At the HSE06 ΔSCF on r2SCAN+rVV10 geometries level, a C atom (in C9H17HfN2O3; bonded to 2 H, N and O) of the adsorbed product of the step O-Hf(C5H5)(NMe2)2* + O3 → O-Hf(C5H5)(NMe2)(NMeCH2-OOOH)* (earlier: HfCp(NMe2)3 binds at O-H and loses NMe2 as HNMe2) on α-cristobalite SiO2(101) with 4.9 single silanols per nm² (coverage 0.61 per nm²) (remark: its lab check passed, but had no case like this; the product may have lower forms) shows a C 1s binding energy (referenced to the vacuum level of the adsorbate-free surface, calibrated to one measured line) of 292.86 eV.

At the RPBE ΔSCF on r2SCAN+rVV10 geometries level, a C atom (in C7H20NSi, which has no bond to the surface; bonded to 3 H and Si; C-Si 1.87 Å) of reacted SiMe3(NEt2) (turned into C7H20NSi (with H from the slab, with no bond to the surface)) on 1 ML H(fcc)/Ru(0001) (areal coverage of 0.99 per square nanometer) (remark: its lab check passed, but had no case like this; other products may be lower; a charge-transfer final state, so the main line may lie higher) shows a C 1s core-electron binding energy (CEBE) from EF on a scale anchored to one measured line of 286.09 eV.

At the RPBE ΔSCF on r2SCAN+rVV10 geometries level, a C atom (bonded to 3 H and N; one of 2 alike) of intact adsorbed HNMe2 on O-covered Mo(110) (0.50 ML, threefold sites, 2×1) (areal coverage of 0.89 per square nanometer) (remark: its lab check passed, but had no case like this) shows a C 1s core-electron binding energy (CEBE) from EF on a scale anchored to one measured line of 285.75 eV.

According to HSE06 ΔSCF on r2SCAN+rVV10 geometries, a C atom (bonded to 3 H and N; one of 2 alike) of intact adsorbed SiMe3(NMe2) on amorphous HfO2 with 6.7 F per nm² (coverage 0.84 per nm²) (remark: its lab check passed, but had no case like this; one small patch, and a learned potential made the glass; the surface is metastable, as it has a lower form) has a C 1s binding energy (referenced to the vacuum level of the adsorbate-free surface, calibrated to one measured line) of 291.44 eV.

At the HSE06 ΔSCF on r2SCAN+rVV10 geometries level, a C atom (in C8H11O2Si; bonded to 3 H and O; one of 2 alike) of the adsorbed product of the step O-H* + SiPh(OMe)3 → O-SiPh(OMe)2* + MeOH on hydroxylated α-Al2O3(0001) slab carrying 15.3 bridging OH groups per square nanometer of surface (areal coverage of 0.73 per square nanometer) (remark: its lab check passed, but had no case like this; the product may have lower forms) shows a C 1s binding energy (referenced to the vacuum level of the adsorbate-free surface, calibrated to one measured line) of 291.23 eV.